Simulation summary

crystal	case	theory	remark	result
aqueous conversion of [Mn(OH)3(H2O)]⁻ (distorted tetrahedral, sextet) to [Mn(OH)3]⁻ (trigonal planar, sextet)	equation balanced using liquid H2O	LC-ωPBE-D3(BJ)/SMD//B3LYP-D4 with no outer waters	not checked against measurements	Gibbs energy change under standard-state conditions at 25 °C 7.1 kJ mol⁻¹
clean (101)-oriented anatase-type TiO₂ surface	C atom (bonded to H and 2 O) of intact adsorbed HCOOH, coverage = 0.86/nm2	r²SCAN ΔSCF on r²SCAN+rVV10 geometries	not checked against measurements	initial-state part of the C 1s shift (relative to C bonded to H and 2 O in gaseous HCOOH) 1.17 eV